We ran PBEsol on LaSi2TaO8 (No. 119) and found that its energy of formation is -3.0 eV/atom.